Simulation summary

PBEsol ΔSCF on r2SCAN+rVV10 geometries run on adsorbate-free In₂O₃(111) in the bixbyite structure, surface In atom (bonded to 4 O, and to F of the adsorbate; 1.0 Å below the adsorbate-free surface's top heavy atom) beside reacted F2 (split into 2 × F (on In)), coverage 0.56 × 10¹⁴ cm⁻² (remark: its lab check passed, but had no case like this; its calibration, in a metal, may not carry over; other products may be lower) finished: core-level In 3d5/2 binding energy (from the vacuum level of the adsorbate-free surface, calibrated to one measured line) = 450.08 eV